Calculations on the C<sub>N</sub> defect in Y<sub>2</sub>SnN [No. 194] (substitution level 1/8) with r²SCAN yield a unit cell dimension a of 3.558 angstrom, a c lattice constant of 15.31 angstrom, an average of the 6 shortest interatomic distances from the doping site of 2.455 angstrom and a relative variation of the volume per atom of 0.891 %.

Calculations on Sn substituting for Mg (next to 2 Ga, 8 Mg and 2 Zn) in Mg6ZnGa [Fmmm] (1 in 24) with r²SCAN yield a unit cell dimension a of 6.349 angstrom, a lattice constant b of 8.333 angstrom, a c lattice constant of 12.32 angstrom, an average of the 12 shortest interatomic distances from the doping site of 3.097 angstrom and a relative variation of the volume per atom of 0.750 %.

With r²SCAN, we obtain for Cd<sub>4</sub>SSe<sub>2</sub>Te [No. 38] a unit cell dimension a of 4.370 angstrom, a lattice constant b of 8.747 angstrom and a c lattice constant of 12.35 angstrom.

With r²SCAN, we obtain for the P<sub>Se</sub> defect in ZnAlAsSe [No. 160] (substitution level 1/7) a unit cell dimension a of 3.990 angstrom, a c lattice constant of 19.66 angstrom, an average of the 4 shortest interatomic distances from the doping site of 2.314 angstrom and a relative variation of the volume per atom of -0.811 %.